gaseous NbF5(OH2), name: aquapentafluoroniobium by binary-encounter-Bethe (BEB) theory on Hartree-Fock orbitals with an ωB97M-V threshold (remark: not checked against measurements) -> total electron-impact ionization cross section at 15 eV 0.0277 Å²